Meep, on r²SCAN+U with the gap of HSE06 run on RuWO4 [P21212, No. 18] finished: WGP extinction ratio at 365 nm = 32.5 dB, transmittance of the wire-grid polariser at a wavelength of 365 nm = 64 %